Simulation summary

NaBaScWO6 [F-43m] (ion: Cu, by: interstitial, directions: 1) was studied in HSE06 (on a learned potential's structures, which DFT didn't relax again where its forces were small, with any size correction from that potential's own relaxations, and in HSE06's lattice), where its HSE06 diffusion barrier for interstitial copper along the most favourable path equals 2.44 eV. monoclinic Sc<sub>2</sub>SiO<sub>5</sub> [C2/c] (ion: Cu, by: interstitial, directions: 1) was studied in HSE06 (on a learned potential's structures, which DFT didn't relax again where its forces were small, with any size correction from that potential's own relaxations, and in HSE06's lattice), where its HSE06 diffusion barrier for interstitial copper along the most favourable path equals 0.99 eV.